Relaxed structures from a DFT study of the etch step (*O)2SiF2 + H2O(g) → (*O)SiF2(OH) + *OH (H2O breaking the Si-O back bond; once the site has reacted with 1 HF) on amorphous SiO2 with 4.1 F per nm²

They can include metastable forms, forms that only their symmetry keeps from distorting, and reference structures, such as a clean host or a free molecule. Many lattices were held, and may come from another functional. Learned potentials proposed many of the starting structures, and made any amorphous part.

A slab (7 F, 9 H, 55 O and 29 Si atoms), relaxed in r2SCAN+rVV10 with the first 34 atoms held:
100
Lattice="12.0481 0 0 -0.1842 12.0409 0 0 0 25" pbc="T T F"
H 6.495 8.504 6
H 1.397 2.37 6.221
H 5.891 4.253 6.189
H 11.44 11.547 6.235
O 0.269 11.591 6.618
O 0.771 2.226 6.933
O 8.161 3.645 7.092
H 10.633 4.226 7.212
Si 6.606 3.958 7.436
Si 6.571 8.685 7.449
Si 0.771 0.764 7.654
O 7.192 10.182 7.744
H 2.94 4.14 7.884
Si 9.444 3.98 8.027
O 5.941 2.668 8.148
O 7.549 7.546 8.092
O 5.076 8.57 8.086
O 2.237 0.405 8.21
O 6.488 5.182 8.481
O 9.145 0.083 8.704
O 11.695 0.874 8.784
O 9.067 5.368 8.81
O 3.884 10.753 8.875
O 9.703 2.679 8.951
Si 7.654 6.183 8.968
Si 7.948 10.878 9.001
Si 3.326 0.06 9.347
Si 10.2 1.178 9.301
Si 4.285 9.267 9.312
O 8.806 9.659 9.647
O 2.968 8.441 9.835
O 6.863 11.426 10.101
O 5.329 9.28 10.562
O 2.308 11.819 10.685
Si 2.958 4.27 9.347
O 2.956 5.87 9.488
O 4.479 1.154 9.657
Si 5.349 2.52 9.652
O 4.333 3.721 9.996
O 1.735 3.569 10.175
O 7.342 6.443 10.538
Si 2.857 7.02 10.586
O 6.592 2.664 10.68
O 10.275 1.039 10.905
Si 9.257 9.519 11.202
O 1.442 6.805 11.352
O 10.799 9.897 11.423
O 4.165 7.027 11.562
O 11.717 3.111 11.732
Si 1.286 3.252 11.712
O 8.999 8.026 11.747
Si 7.145 11.534 11.706
O 9.049 3.159 11.838
Si 7.665 7.135 11.949
Si 4.969 8.408 11.913
Si 10.387 2.233 12.003
Si 7.543 2.542 11.986
O 8.345 10.527 12.07
Si 2.051 0.269 12.154
O 7.787 0.955 12.173
O 1.998 1.89 12.242
O 0.363 11.766 12.342
O 6.419 8.021 12.501
O 1.686 4.531 12.655
Si 11.605 10.428 12.717
O 5.921 11.182 12.715
Si 1.222 6.08 12.79
O 3.975 9.229 12.876
O 7.971 6.082 13.147
O 0.52 9.209 13.158
O 6.9 3.144 13.327
O 2.777 11.584 13.28
O 11.739 6.14 13.37
O 10.462 1.569 13.468
F 4.696 2.077 13.54
O 2.04 7.053 13.82
O 10.602 10.92 13.904
Si 3.408 10.266 13.982
Si 5.954 11.375 14.337
Si 1.291 8.411 14.351
Si 10.606 0.368 14.532
Si 5.996 2.397 14.476
Si 8.277 6.445 14.68
O 6.323 0.826 14.829
Si 11.281 6.617 14.862
O 9.739 7.07 14.863
O 2.359 9.462 14.933
F 7.201 10.565 14.914
O 4.623 10.717 14.938
F 7.226 7.437 15.278
F 11.885 0.693 15.396
O 0.147 7.86 15.369
O 9.305 0.411 15.5
F 5.276 3.391 15.474
H 8.558 11.664 15.514
F 8.2 5.129 15.551
H 8.202 1.874 15.674
O 7.533 2.586 15.759
H 7.97 3.448 15.773
F 11.435 5.401 15.851

A slab (7 F, 9 H, 55 O and 29 Si atoms), relaxed in r2SCAN+rVV10 with the first 34 atoms held:
100
Lattice="12.0481 0 0 -0.1842 12.0409 0 0 0 25" pbc="T T F"
H 6.495 8.504 6
H 1.397 2.37 6.221
H 5.891 4.253 6.189
H 11.44 11.547 6.235
O 0.269 11.591 6.618
O 0.771 2.226 6.933
O 8.161 3.645 7.092
H 10.633 4.226 7.212
Si 6.606 3.958 7.436
Si 6.571 8.685 7.449
Si 0.771 0.764 7.654
O 7.192 10.182 7.744
H 2.94 4.14 7.884
Si 9.444 3.98 8.027
O 5.941 2.668 8.148
O 7.549 7.546 8.092
O 5.076 8.57 8.086
O 2.237 0.405 8.21
O 6.488 5.182 8.481
O 9.145 0.083 8.704
O 11.695 0.874 8.784
O 9.067 5.368 8.81
O 3.884 10.753 8.875
O 9.703 2.679 8.951
Si 7.654 6.183 8.968
Si 7.948 10.878 9.001
Si 3.326 0.06 9.347
Si 10.2 1.178 9.301
Si 4.285 9.267 9.312
O 8.806 9.659 9.647
O 2.968 8.441 9.835
O 6.863 11.426 10.101
O 5.329 9.28 10.562
O 2.308 11.819 10.685
Si 2.945 4.268 9.352
O 2.971 5.866 9.496
Si 5.341 2.517 9.635
O 4.484 1.147 9.66
O 4.315 3.7 10.011
O 1.709 3.581 10.177
O 7.366 6.46 10.537
O 6.627 2.67 10.601
Si 2.86 7.023 10.59
O 10.248 1.035 10.905
Si 9.284 9.543 11.197
O 1.446 6.797 11.35
O 10.837 9.889 11.389
O 4.158 7.038 11.575
Si 1.278 3.247 11.721
Si 7.158 11.544 11.713
O 11.715 3.066 11.784
O 9 8.067 11.775
Si 7.526 2.564 11.935
O 9.047 3.136 11.899
Si 4.982 8.41 11.921
Si 10.38 2.183 12.049
Si 7.69 7.141 11.959
O 8.424 10.612 12.047
Si 2.055 0.275 12.152
O 7.682 0.991 12.199
O 2.031 1.899 12.23
O 0.366 11.784 12.315
O 6.422 7.992 12.509
O 1.697 4.526 12.656
Si 11.638 10.423 12.687
Si 1.228 6.078 12.791
O 6 11.105 12.765
O 4.017 9.246 12.904
O 6.738 3.311 13.121
O 8.028 6.048 13.105
O 0.602 9.224 13.082
O 2.803 11.613 13.276
O 11.743 6.123 13.359
O 10.417 1.474 13.486
F 4.35 2.594 13.829
O 2.037 7.053 13.827
O 10.662 10.872 13.899
Si 3.436 10.301 13.992
Si 5.625 3.406 14.256
Si 1.299 8.436 14.321
Si 6.146 11.012 14.397
F 5.249 4.918 14.451
Si 10.738 0.316 14.582
Si 8.323 6.133 14.678
F 7.079 9.794 14.742
Si 11.343 6.563 14.882
O 2.372 9.482 14.92
O 4.648 10.785 14.945
O 9.757 6.771 14.995
O 7.045 0.233 15.097
F 0.115 0.648 15.185
F 8.256 4.658 15.258
O 0.1 7.914 15.298
H 6.575 1.051 15.354
F 7.233 6.953 15.442
H 8.74 0.25 15.59
O 6.1 2.733 15.656
O 9.691 0.336 15.784
F 11.754 5.4 15.862
H 6.836 3.168 16.103

A slab (7 F, 9 H, 55 O and 29 Si atoms), relaxed in r2SCAN+rVV10 with the first 34 atoms held:
100
Lattice="12.0481 0 0 -0.1842 12.0409 0 0 0 25" pbc="T T F"
H 6.495 8.504 6
H 1.397 2.37 6.221
H 5.891 4.253 6.189
H 11.44 11.547 6.235
O 0.269 11.591 6.618
O 0.771 2.226 6.933
O 8.161 3.645 7.092
H 10.633 4.226 7.212
Si 6.606 3.958 7.436
Si 6.571 8.685 7.449
Si 0.771 0.764 7.654
O 7.192 10.182 7.744
H 2.94 4.14 7.884
Si 9.444 3.98 8.027
O 5.941 2.668 8.148
O 7.549 7.546 8.092
O 5.076 8.57 8.086
O 2.237 0.405 8.21
O 6.488 5.182 8.481
O 9.145 0.083 8.704
O 11.695 0.874 8.784
O 9.067 5.368 8.81
O 3.884 10.753 8.875
O 9.703 2.679 8.951
Si 7.654 6.183 8.968
Si 7.948 10.878 9.001
Si 3.326 0.06 9.347
Si 10.2 1.178 9.301
Si 4.285 9.267 9.312
O 8.806 9.659 9.647
O 2.968 8.441 9.835
O 6.863 11.426 10.101
O 5.329 9.28 10.562
O 2.308 11.819 10.685
Si 2.959 4.265 9.353
O 2.972 5.864 9.497
Si 5.348 2.512 9.64
O 4.482 1.149 9.658
O 4.336 3.709 10.005
O 1.734 3.564 10.181
O 7.323 6.456 10.526
O 6.617 2.628 10.639
Si 2.859 7.022 10.588
O 10.249 1.035 10.906
Si 9.211 9.517 11.221
O 1.439 6.8 11.341
O 10.746 9.902 11.448
O 4.156 7.036 11.575
Si 1.282 3.241 11.72
Si 7.11 11.554 11.71
O 11.719 3.065 11.759
O 8.983 8.017 11.761
O 9.059 3.15 11.884
Si 4.979 8.407 11.924
Si 10.387 2.19 12.045
Si 7.556 2.541 11.952
Si 7.664 7.11 11.953
Si 2.017 0.262 12.141
O 8.253 10.491 12.091
O 7.78 0.967 12.209
O 2.014 1.884 12.243
O 0.324 11.774 12.252
O 6.415 7.979 12.527
O 1.669 4.529 12.652
Si 11.601 10.436 12.705
O 5.804 11.333 12.651
Si 1.207 6.079 12.777
O 4.015 9.237 12.91
O 7.993 5.973 13.053
O 0.578 9.24 13.089
O 6.784 3.236 13.19
O 11.718 6.135 13.337
O 2.738 11.573 13.268
F 4.213 3.336 13.426
O 10.42 1.515 13.502
O 2.01 7.052 13.819
O 10.673 10.917 13.94
Si 3.404 10.277 13.989
Si 5.536 2.859 14.126
Si 5.71 11.792 14.22
Si 1.273 8.431 14.318
O 5.44 1.284 14.381
Si 10.856 0.382 14.587
Si 8.414 5.932 14.593
Si 11.297 6.586 14.85
O 9.707 6.833 14.907
O 2.364 9.451 14.931
O 4.603 10.848 14.911
F 7.095 11.555 14.919
F 0.324 0.681 14.965
F 8.762 4.437 14.982
O 0.071 7.916 15.292
F 5.636 3.664 15.47
F 7.231 6.386 15.511
F 11.643 5.412 15.843
O 9.977 0.424 15.906
H 9.169 0.979 15.972
H 8.174 2.969 15.997
O 7.878 2.056 16.105
H 7.406 2.032 16.943

A slab (7 F, 9 H, 55 O and 29 Si atoms), relaxed in r2SCAN+rVV10 with the first 34 atoms held:
100
Lattice="12.0481 0 0 -0.1842 12.0409 0 0 0 25" pbc="T T F"
H 6.495 8.504 6
H 1.397 2.37 6.221
H 5.891 4.253 6.189
H 11.44 11.547 6.235
O 0.269 11.591 6.618
O 0.771 2.226 6.933
O 8.161 3.645 7.092
H 10.633 4.226 7.212
Si 6.606 3.958 7.436
Si 6.571 8.685 7.449
Si 0.771 0.764 7.654
O 7.192 10.182 7.744
H 2.94 4.14 7.884
Si 9.444 3.98 8.027
O 5.941 2.668 8.148
O 7.549 7.546 8.092
O 5.076 8.57 8.086
O 2.237 0.405 8.21
O 6.488 5.182 8.481
O 9.145 0.083 8.704
O 11.695 0.874 8.784
O 9.067 5.368 8.81
O 3.884 10.753 8.875
O 9.703 2.679 8.951
Si 7.654 6.183 8.968
Si 7.948 10.878 9.001
Si 3.326 0.06 9.347
Si 10.2 1.178 9.301
Si 4.285 9.267 9.312
O 8.806 9.659 9.647
O 2.968 8.441 9.835
O 6.863 11.426 10.101
O 5.329 9.28 10.562
O 2.308 11.819 10.685
Si 2.962 4.269 9.349
O 2.968 5.867 9.493
Si 5.346 2.515 9.641
O 4.477 1.152 9.659
O 4.341 3.719 9.995
O 1.742 3.562 10.178
O 7.331 6.469 10.524
O 6.606 2.623 10.649
Si 2.862 7.022 10.587
O 10.259 1.033 10.904
Si 9.211 9.518 11.221
O 1.445 6.803 11.346
O 10.746 9.914 11.446
O 4.162 7.034 11.57
O 11.721 3.087 11.741
Si 1.288 3.246 11.716
Si 7.112 11.559 11.709
O 9.058 3.153 11.835
O 8.988 8.022 11.772
Si 4.987 8.402 11.924
Si 10.39 2.212 12.019
Si 7.558 2.55 11.955
Si 7.675 7.102 11.962
Si 2.02 0.262 12.141
O 8.261 10.501 12.092
O 7.775 0.971 12.218
O 1.998 1.881 12.246
O 0.325 11.781 12.287
O 6.421 7.97 12.531
O 1.682 4.529 12.651
Si 11.594 10.439 12.709
O 5.811 11.316 12.65
Si 1.216 6.076 12.78
O 4.02 9.229 12.914
O 8.011 5.951 13.034
F 4.27 3.276 13.122
O 0.562 9.243 13.102
O 6.821 3.257 13.207
O 11.73 6.125 13.341
O 2.74 11.565 13.264
O 10.434 1.528 13.471
O 2.009 7.056 13.826
O 10.648 10.926 13.938
Si 5.494 2.874 14.034
Si 3.402 10.268 13.989
Si 5.673 11.819 14.201
O 5.38 1.297 14.296
Si 1.263 8.429 14.325
F 9.296 4.217 14.49
Si 8.607 5.633 14.481
Si 10.773 0.392 14.566
Si 11.325 6.551 14.869
O 9.723 6.711 14.935
O 2.357 9.452 14.932
O 4.599 10.851 14.908
F 7.063 11.6 14.925
F 0.151 0.737 15.152
F 5.331 3.723 15.336
O 0.054 7.916 15.293
F 7.462 5.62 15.553
H 8.725 12.005 15.711
O 9.735 0.457 15.794
F 11.767 5.404 15.854
H 8.439 2.044 16.035
O 7.502 2.285 16.03
H 7.44 3.098 16.541

A slab (7 F, 9 H, 55 O and 29 Si atoms), relaxed in r2SCAN+rVV10 with the first 34 atoms held:
100
Lattice="12.0481 0 0 -0.1842 12.0409 0 0 0 25" pbc="T T F"
H 6.495 8.504 6
H 1.397 2.37 6.221
H 5.891 4.253 6.189
H 11.44 11.547 6.235
O 0.269 11.591 6.618
O 0.771 2.226 6.933
O 8.161 3.645 7.092
H 10.633 4.226 7.212
Si 6.606 3.958 7.436
Si 6.571 8.685 7.449
Si 0.771 0.764 7.654
O 7.192 10.182 7.744
H 2.94 4.14 7.884
Si 9.444 3.98 8.027
O 5.941 2.668 8.148
O 7.549 7.546 8.092
O 5.076 8.57 8.086
O 2.237 0.405 8.21
O 6.488 5.182 8.481
O 9.145 0.083 8.704
O 11.695 0.874 8.784
O 9.067 5.368 8.81
O 3.884 10.753 8.875
O 9.703 2.679 8.951
Si 7.654 6.183 8.968
Si 7.948 10.878 9.001
Si 3.326 0.06 9.347
Si 10.2 1.178 9.301
Si 4.285 9.267 9.312
O 8.806 9.659 9.647
O 2.968 8.441 9.835
O 6.863 11.426 10.101
O 5.329 9.28 10.562
O 2.308 11.819 10.685
Si 2.965 4.266 9.351
O 2.975 5.864 9.496
Si 5.35 2.512 9.641
O 4.479 1.15 9.66
O 4.341 3.712 10.003
O 1.741 3.558 10.177
O 7.331 6.462 10.525
O 6.622 2.621 10.633
Si 2.864 7.021 10.588
O 10.259 1.04 10.904
Si 9.217 9.514 11.218
O 1.446 6.794 11.344
O 10.752 9.91 11.443
O 4.161 7.037 11.575
O 11.713 3.095 11.744
Si 1.279 3.246 11.712
Si 7.122 11.557 11.709
O 8.992 8.018 11.765
O 9.054 3.159 11.867
Si 4.989 8.404 11.926
Si 10.384 2.212 12.027
Si 7.552 2.547 11.955
Si 7.677 7.1 11.962
Si 2.022 0.258 12.142
O 8.271 10.498 12.089
O 7.793 0.969 12.201
O 1.979 1.88 12.258
O 0.331 11.773 12.287
O 6.425 7.976 12.526
O 1.69 4.521 12.653
Si 11.596 10.433 12.71
O 5.841 11.313 12.684
Si 1.218 6.072 12.78
O 4.027 9.238 12.913
O 8.015 5.959 13.045
O 0.561 9.234 13.099
O 6.775 3.228 13.189
F 4.249 2.98 13.315
O 11.731 6.116 13.337
O 2.755 11.575 13.261
O 10.441 1.525 13.476
O 2.015 7.053 13.82
O 10.659 10.925 13.94
Si 3.409 10.277 13.99
Si 5.563 2.762 14.149
Si 1.266 8.424 14.323
Si 5.785 11.705 14.271
O 5.783 1.225 14.541
Si 10.767 0.387 14.579
Si 8.448 5.809 14.582
H 2.319 2.073 14.937
F 8.825 4.312 14.87
Si 11.316 6.544 14.862
O 9.724 6.735 14.936
O 2.356 9.457 14.924
O 4.606 10.834 14.925
F 7.151 11.274 14.954
F 0.158 0.747 15.147
O 0.063 7.9 15.29
F 5.573 3.672 15.416
O 3.075 1.904 15.508
F 7.265 6.231 15.517
H 8.717 12.039 15.729
O 9.754 0.437 15.815
F 11.745 5.384 15.838
H 2.686 1.721 16.368

A slab (7 F, 9 H, 55 O and 29 Si atoms), relaxed in r2SCAN+rVV10 with the first 34 atoms held:
100
Lattice="12.0481 0 0 -0.1842 12.0409 0 0 0 25" pbc="T T F"
H 6.495 8.504 6
H 1.397 2.37 6.221
H 5.891 4.253 6.189
H 11.44 11.547 6.235
O 0.269 11.591 6.618
O 0.771 2.226 6.933
O 8.161 3.645 7.092
H 10.633 4.226 7.212
Si 6.606 3.958 7.436
Si 6.571 8.685 7.449
Si 0.771 0.764 7.654
O 7.192 10.182 7.744
H 2.94 4.14 7.884
Si 9.444 3.98 8.027
O 5.941 2.668 8.148
O 7.549 7.546 8.092
O 5.076 8.57 8.086
O 2.237 0.405 8.21
O 6.488 5.182 8.481
O 9.145 0.083 8.704
O 11.695 0.874 8.784
O 9.067 5.368 8.81
O 3.884 10.753 8.875
O 9.703 2.679 8.951
Si 7.654 6.183 8.968
Si 7.948 10.878 9.001
Si 3.326 0.06 9.347
Si 10.2 1.178 9.301
Si 4.285 9.267 9.312
O 8.806 9.659 9.647
O 2.968 8.441 9.835
O 6.863 11.426 10.101
O 5.329 9.28 10.562
O 2.308 11.819 10.685
Si 2.961 4.268 9.35
O 2.967 5.867 9.493
Si 5.346 2.515 9.641
O 4.478 1.151 9.658
O 4.34 3.718 9.995
O 1.74 3.562 10.177
O 7.331 6.469 10.524
O 6.606 2.623 10.65
Si 2.862 7.022 10.588
O 10.258 1.033 10.903
Si 9.213 9.518 11.22
O 1.445 6.804 11.346
O 10.749 9.914 11.44
O 4.162 7.034 11.57
O 11.72 3.085 11.745
Si 1.287 3.246 11.716
Si 7.113 11.559 11.709
O 9.057 3.152 11.836
O 8.989 8.023 11.772
Si 4.987 8.402 11.924
Si 10.388 2.21 12.02
Si 7.556 2.55 11.956
Si 7.676 7.102 11.962
Si 2.021 0.264 12.141
O 8.265 10.503 12.091
O 7.774 0.971 12.219
O 2.001 1.883 12.245
O 0.326 11.784 12.286
O 6.421 7.97 12.531
O 1.681 4.53 12.65
Si 11.598 10.438 12.703
O 5.814 11.312 12.653
Si 1.215 6.077 12.78
O 4.02 9.23 12.913
O 8.013 5.95 13.033
F 4.267 3.278 13.14
O 0.569 9.244 13.091
O 6.819 3.258 13.207
O 11.729 6.127 13.339
O 2.742 11.568 13.263
O 10.43 1.523 13.471
O 2.008 7.056 13.826
O 10.651 10.92 13.933
Si 5.497 2.872 14.042
Si 3.403 10.27 13.988
Si 5.676 11.816 14.203
O 5.384 1.294 14.298
Si 1.262 8.432 14.32
F 9.303 4.219 14.488
Si 8.608 5.631 14.48
Si 10.776 0.385 14.563
Si 11.324 6.555 14.866
O 9.722 6.712 14.935
O 2.355 9.454 14.929
O 4.6 10.849 14.909
F 7.065 11.594 14.929
F 0.155 0.734 15.143
F 5.341 3.717 15.348
O 0.05 7.925 15.284
F 7.462 5.614 15.551
H 8.731 11.994 15.713
O 9.742 0.445 15.795
F 11.772 5.412 15.852
H 8.451 2.045 16.014
O 7.514 2.282 16.007
H 7.438 3.067 16.558

A slab (7 F, 9 H, 55 O and 29 Si atoms), relaxed in r2SCAN+rVV10 with the first 34 atoms held:
100
Lattice="12.0481 0 0 -0.1842 12.0409 0 0 0 25" pbc="T T F"
H 6.495 8.504 6
H 1.397 2.37 6.221
H 5.891 4.253 6.189
H 11.44 11.547 6.235
O 0.269 11.591 6.618
O 0.771 2.226 6.933
O 8.161 3.645 7.092
H 10.633 4.226 7.212
Si 6.606 3.958 7.436
Si 6.571 8.685 7.449
Si 0.771 0.764 7.654
O 7.192 10.182 7.744
H 2.94 4.14 7.884
Si 9.444 3.98 8.027
O 5.941 2.668 8.148
O 7.549 7.546 8.092
O 5.076 8.57 8.086
O 2.237 0.405 8.21
O 6.488 5.182 8.481
O 9.145 0.083 8.704
O 11.695 0.874 8.784
O 9.067 5.368 8.81
O 3.884 10.753 8.875
O 9.703 2.679 8.951
Si 7.654 6.183 8.968
Si 7.948 10.878 9.001
Si 3.326 0.06 9.347
Si 10.2 1.178 9.301
Si 4.285 9.267 9.312
O 8.806 9.659 9.647
O 2.968 8.441 9.835
O 6.863 11.426 10.101
O 5.329 9.28 10.562
O 2.308 11.819 10.685
Si 2.947 4.272 9.35
O 2.961 5.87 9.496
Si 5.341 2.521 9.639
O 4.478 1.152 9.662
O 4.327 3.718 9.983
O 1.723 3.574 10.187
O 7.363 6.464 10.536
O 6.607 2.662 10.633
Si 2.865 7.024 10.593
O 10.257 1.031 10.904
Si 9.282 9.534 11.194
O 1.452 6.803 11.358
O 10.84 9.878 11.372
O 4.169 7.037 11.571
Si 1.276 3.249 11.726
Si 7.165 11.549 11.709
O 11.709 3.071 11.775
O 9.008 8.059 11.771
O 9.047 3.145 11.879
Si 4.99 8.408 11.922
Si 10.372 2.199 12.028
Si 7.526 2.565 11.959
Si 7.694 7.136 11.962
O 8.419 10.598 12.05
Si 2.05 0.271 12.15
O 7.732 0.986 12.192
O 1.995 1.887 12.246
O 0.363 11.769 12.329
O 6.436 8.008 12.512
O 1.664 4.528 12.667
Si 11.654 10.391 12.665
Si 1.219 6.082 12.795
O 5.989 11.141 12.755
F 4.265 3.289 12.883
O 4.018 9.245 12.899
O 8.035 6.046 13.101
O 0.619 9.205 13.067
O 6.801 3.272 13.197
O 2.799 11.61 13.273
O 11.731 6.152 13.351
O 10.406 1.482 13.475
O 2.037 7.041 13.84
Si 5.408 3.629 13.921
O 10.661 10.826 13.88
Si 3.436 10.295 13.985
F 5.34 5.186 14.151
Si 1.306 8.426 14.324
Si 6.095 11.19 14.389
Si 10.639 0.272 14.504
Si 8.315 6.137 14.681
Si 11.324 6.585 14.874
O 2.372 9.482 14.918
F 7.181 10.134 14.852
O 4.64 10.793 14.94
O 6.688 0.585 15.005
O 9.744 6.818 14.976
H 7.647 0.719 15.153
F 11.928 0.616 15.345
O 5.202 2.881 15.312
F 8.284 4.685 15.277
O 0.093 7.934 15.295
H 5.662 2.027 15.403
F 7.238 7.005 15.416
O 9.332 0.22 15.476
F 11.732 5.421 15.853
H 8.986 11.409 15.897

A slab (7 F, 9 H, 55 O and 29 Si atoms), relaxed in r2SCAN+rVV10 with the first 34 atoms held:
100
Lattice="12.0481 0 0 -0.1842 12.0409 0 0 0 25" pbc="T T F"
H 6.495 8.504 6
H 1.397 2.37 6.221
H 5.891 4.253 6.189
H 11.44 11.547 6.235
O 0.269 11.591 6.618
O 0.771 2.226 6.933
O 8.161 3.645 7.092
H 10.633 4.226 7.212
Si 6.606 3.958 7.436
Si 6.571 8.685 7.449
Si 0.771 0.764 7.654
O 7.192 10.182 7.744
H 2.94 4.14 7.884
Si 9.444 3.98 8.027
O 5.941 2.668 8.148
O 7.549 7.546 8.092
O 5.076 8.57 8.086
O 2.237 0.405 8.21
O 6.488 5.182 8.481
O 9.145 0.083 8.704
O 11.695 0.874 8.784
O 9.067 5.368 8.81
O 3.884 10.753 8.875
O 9.703 2.679 8.951
Si 7.654 6.183 8.968
Si 7.948 10.878 9.001
Si 3.326 0.06 9.347
Si 10.2 1.178 9.301
Si 4.285 9.267 9.312
O 8.806 9.659 9.647
O 2.968 8.441 9.835
O 6.863 11.426 10.101
O 5.329 9.28 10.562
O 2.308 11.819 10.685
Si 2.94 4.266 9.35
O 2.962 5.865 9.501
Si 5.339 2.519 9.64
O 4.478 1.153 9.653
O 4.315 3.711 10.011
O 1.705 3.574 10.167
O 7.347 6.482 10.526
O 6.598 2.672 10.637
Si 2.855 7.025 10.589
O 10.261 1.037 10.903
Si 9.275 9.542 11.198
O 1.453 6.804 11.366
O 10.831 9.886 11.377
O 4.175 7.028 11.564
Si 1.261 3.251 11.71
Si 7.154 11.556 11.712
O 11.696 3.099 11.767
O 9.002 8.065 11.777
O 9.043 3.15 11.858
Si 4.997 8.416 11.927
Si 10.369 2.208 12.027
Si 7.524 2.575 11.962
Si 7.702 7.128 11.96
Si 2.043 0.273 12.147
O 8.408 10.604 12.05
O 7.724 0.996 12.189
O 1.979 1.891 12.223
O 0.355 11.777 12.32
O 6.428 7.971 12.527
O 1.697 4.524 12.642
H 4.664 5.424 12.665
Si 11.643 10.405 12.671
O 5.973 11.142 12.744
Si 1.23 6.072 12.804
O 4.01 9.235 12.898
O 8.066 5.981 13.023
O 0.609 9.213 13.064
F 4.437 2.389 13.243
O 6.807 3.332 13.182
O 2.784 11.602 13.266
O 11.749 6.111 13.373
O 10.419 1.494 13.469
O 4.738 5.007 13.532
Si 5.341 3.555 13.821
O 2.035 7.05 13.839
O 10.654 10.843 13.885
Si 3.432 10.298 13.985
Si 1.295 8.435 14.319
Si 6.063 11.282 14.382
Si 10.609 0.287 14.514
Si 8.557 5.721 14.524
F 9.122 4.258 14.648
O 6.586 0.711 14.915
Si 11.335 6.571 14.89
O 2.366 9.483 14.914
F 7.173 10.259 14.886
O 4.63 10.802 14.932
O 9.735 6.743 14.951
H 7.518 0.895 15.119
O 0.074 7.942 15.283
F 11.884 0.636 15.375
F 5.411 3.414 15.375
O 9.286 0.237 15.45
F 7.352 5.875 15.51
H 8.834 11.399 15.745
F 11.764 5.444 15.901

A slab (7 F, 9 H, 55 O and 29 Si atoms), relaxed in r2SCAN+rVV10 with the first 34 atoms held:
100
Lattice="12.0481 0 0 -0.1842 12.0409 0 0 0 25" pbc="T T F"
H 6.495 8.504 6
H 1.397 2.37 6.221
H 5.891 4.253 6.189
H 11.44 11.547 6.235
O 0.269 11.591 6.618
O 0.771 2.226 6.933
O 8.161 3.645 7.092
H 10.633 4.226 7.212
Si 6.606 3.958 7.436
Si 6.571 8.685 7.449
Si 0.771 0.764 7.654
O 7.192 10.182 7.744
H 2.94 4.14 7.884
Si 9.444 3.98 8.027
O 5.941 2.668 8.148
O 7.549 7.546 8.092
O 5.076 8.57 8.086
O 2.237 0.405 8.21
O 6.488 5.182 8.481
O 9.145 0.083 8.704
O 11.695 0.874 8.784
O 9.067 5.368 8.81
O 3.884 10.753 8.875
O 9.703 2.679 8.951
Si 7.654 6.183 8.968
Si 7.948 10.878 9.001
Si 3.326 0.06 9.347
Si 10.2 1.178 9.301
Si 4.285 9.267 9.312
O 8.806 9.659 9.647
O 2.968 8.441 9.835
O 6.863 11.426 10.101
O 5.329 9.28 10.562
O 2.308 11.819 10.685
Si 2.948 4.269 9.352
O 2.97 5.866 9.504
Si 5.344 2.517 9.644
O 4.479 1.149 9.658
O 4.313 3.7 10.009
O 1.714 3.568 10.179
O 7.348 6.485 10.524
O 6.601 2.677 10.644
Si 2.873 7.025 10.598
O 10.264 1.031 10.903
Si 9.272 9.534 11.198
O 1.463 6.787 11.366
O 10.832 9.875 11.376
O 4.17 7.05 11.577
Si 1.266 3.254 11.716
Si 7.159 11.557 11.711
O 11.712 3.063 11.786
O 9.004 8.058 11.776
O 9.052 3.151 11.855
Si 5 8.415 11.932
Si 10.364 2.194 12.032
Si 7.531 2.574 11.965
Si 7.696 7.126 11.959
Si 2.033 0.258 12.143
O 8.409 10.598 12.051
O 7.746 0.996 12.176
O 2.021 1.897 12.261
O 0.333 11.798 12.296
O 6.438 7.986 12.528
O 1.705 4.511 12.666
Si 11.649 10.406 12.659
Si 1.249 6.071 12.807
O 5.978 11.165 12.75
O 4.037 9.258 12.914
O 8.06 5.976 13.021
O 0.646 9.239 13.047
O 6.838 3.311 13.213
H 3.565 2.266 13.262
O 2.751 11.593 13.274
O 4.513 2.154 13.413
O 11.765 6.108 13.371
O 10.398 1.479 13.474
F 4.724 4.764 13.569
O 2.045 7.054 13.844
Si 5.402 3.385 13.938
O 10.672 10.833 13.885
Si 3.442 10.31 13.995
Si 1.311 8.447 14.31
Si 6.071 11.306 14.386
Si 10.627 0.276 14.516
Si 8.577 5.713 14.511
F 9.175 4.261 14.618
O 6.659 0.716 14.931
Si 11.344 6.586 14.88
O 9.744 6.752 14.936
O 2.383 9.483 14.924
F 7.154 10.251 14.89
O 4.625 10.861 14.936
H 7.596 0.842 15.162
F 11.923 0.643 15.339
O 0.074 7.966 15.258
O 9.333 0.207 15.491
F 5.608 3.41 15.49
F 7.383 5.841 15.515
H 8.889 11.363 15.774
F 11.783 5.477 15.908
